DFT results

dititanium nitride (Ti<sub>2</sub>N) [#136], one O atom captured by the N monovacancy, relative to the defect-free crystal, O adjacent to 6 Ti, H<sub>2</sub>O as O source and H<sub>2</sub> as by-product, pure N as reservoir for the removed N | RPBE on rescaled r2SCAN geometries (remark: not checked against measurements) | energy of solution ΔE<sub>sol</sub> (ZPE not included): 0.97 eV | solution energy including r2SCAN zero-point energy: 0.77 eV